r2SCAN molecular dynamics gives the recoil ejection of HfF4 from the surface of a-HfO₂ with 6.7 OH per nm², modified by swapping OH for F at 6.7 per nm² (E_kick = 11.78 eV away from the surface along its normal, on HfF₄ as a whole incl. bridging ligands, single run, 2 Hf-O and 3 F-Hf anchoring bonds, Hf 1.90 Å below the topmost atom, 1.19 nm² cell, 0 K) (remark: may be off, as the trajectory didn't conserve energy well; a learned potential made the glass) an out-of-plane translational kinetic energy of the HfF₄ group at time 20.04 fs of 9.01 eV, an out-of-plane translational kinetic energy of the HfF₄ group at time 41.04 fs of 5.89 eV, an out-of-plane translational kinetic energy of the HfF₄ group at time 65.04 fs of 3.69 eV, an out-of-plane translational kinetic energy of the HfF₄ group at time 100.96 fs of 1.81 eV, an out-of-plane translational kinetic energy of the HfF₄ group at time 150.64 fs of 0.93 eV and an out-of-plane translational kinetic energy of the HfF₄ group at time 220.03 fs of 0.50 eV.